Simulation summary

one added water molecule (whole or as two hydroxyls) in amorphous Ga-Zn oxide (Ga:Zn = 1:2); HISS (remark: a learned potential made the glass; not checked against measurements, and a related check on crystals missed); standard deviation over sites beside voids of the energy as two hydroxyls less that as the whole molecule 0.27 eV
one excess H₂O, molecular or hydrolysed into two hydroxyls, in a-InGaO (In:Ga = 1:5); HISS (remark: a learned potential made the glass; not checked against measurements, and a related check on crystals missed); standard deviation over sites beside voids of the energy as two hydroxyls less that as the whole molecule 0.26 eV